{"formula": "amorphous InGaZnO4 (cooled at 270 K/ps)", "case": "O atom (bonded to 2 In and 2 Zn; 3.71 Å from the defect) at an O vacancy holding one H (charge -1; as H on metal; the missing O was bonded to 1 In, 1 Ga and 1 Zn; nearest metals Zn at 1.6 Å, In at 2.0 Å, Ga at 2.5 Å, Zn at 3.1 Å and Zn at 3.5 Å)", "xc": "LAK on r²SCAN geometries", "remark": "such values missed their lab check; a learned potential made the glass; it may ionize in a larger cell; metals trap two of the electrons, and in HSE06 such forms are almost never as stable as charge +1; includes a lasting rearrangement of the glass", "electric quadrupole coupling constant C_Q of the O-17 nucleus [MHz]": -2.45}